Calculated properties

crystal & space group & functional & result \\
\hline
CaAg$_4$In$_2$Ga & No. 166 & DFT (r2SCAN) & perceptual lightness L* 87; CIELAB a* (+ red, − green) -1; colour coordinate b* -2; colour coordinate C* (CIELAB) 2 \\
ScFe6In6 & Immm & DFT (r2SCAN) & V/N 17.2 Å^3/atom \\